When orthorhombic Na4Ag3F8 (Cmmm) is calculated with r2SCAN, the D_calc is 4.51 g/cc, the cohesive energy (E_coh) is 3.45 eV/atom and the DOS(EF) is 0.174 per eV per atom. When NbTe2I2 (P-1) (no spin) is calculated with r2SCAN+rVV10, the D_calc is 5.97 g/cc and the cohesive energy (E_coh) is 3.41 eV/atom. We ran r2SCAN+rVV10 on LiLuS2 (R-3m) and found that its D_calc is 5.35 g/cc, its energy above the convex hull of competing phases is -82 meV atom⁻¹ and its cohesive energy (E_coh) is 5.20 eV/atom. We ran r2SCAN+U on monoclinic BaMnO2 (P2_1/m) and found that its D_calc is 5.31 g/cc. When hexagonal KSnSb (P6_3mc) is calculated with r2SCAN+rVV10, the D_calc is 4.31 g/cc, the energy above the convex hull of competing phases is -38 meV atom⁻¹ and the cohesive energy (E_coh) is 2.82 eV/atom. When cubic InCl (indium(I) chloride) (Fm-3m) is calculated with PBE, the D_calc is 3.69 g/cc and the cohesive energy (E_coh) is 2.71 eV/atom. When InCl (P213) is measured, the cohesive energy is 2.95 eV per atom. When InCl (phase not stated) is measured, the density is 4.19 g/cm³ (cubic). When monoclinic Dy2SiTe (Pm) is calculated with r2SCAN, the D_calc is 7.32 g/cc, the energy above the convex hull of competing phases is 44 meV atom⁻¹ and the DOS(EF) is 0.18 per eV per atom. We ran r2SCAN+rVV10 on cubic NaAgS (F-43m) and found that its D_calc is 4.47 g/cc, its energy above the convex hull of competing phases is 61 meV atom⁻¹ and its cohesive energy (E_coh) is 3.13 eV/atom. We ran r2SCAN on defect chalcopyrite CdIn2Te4 (I-4) and found that its D_calc is 5.56 g/cc, its energy above the convex hull of competing phases is -19 meV atom⁻¹ and its cohesive energy (E_coh) is 2.65 eV/atom. In experiments on it, the density is 5.9 g/cm³ (defect chalcopyrite). When triclinic Cs3NiO2(CO3) (P-1) is calculated with r2SCAN+U, the D_calc is 4.17 g/cc and the energy above the convex hull of competing phases is 23 meV atom⁻¹. When tetragonal Ce2SbN2 (I4/mmm) is calculated with r2SCAN, the D_calc is 6.79 g/cc, the cohesive energy (E_coh) is 5.51 eV/atom and the DOS(EF) is 0.22 per eV per atom. When Co2TaGa (Fm-3m) is calculated with r2SCAN, the D_calc is 11.85 g/cc, the energy above the convex hull of competing phases is -111 meV atom⁻¹, the cohesive energy (E_coh) is 5.43 eV/atom and the DOS(EF) is 0.18 per eV per atom.